Computed values

PtGe2Te2S2 (C2/m) by r²SCAN+rVV10 → rms displacement along one axis at 298 K (Pt) 0.080 Å, rms displacement along one axis at 298 K (Ge) 0.096 Å, rms displacement along one axis at 298 K (Te) 0.088 Å, rms displacement along one axis at 298 K (S) 0.111 Å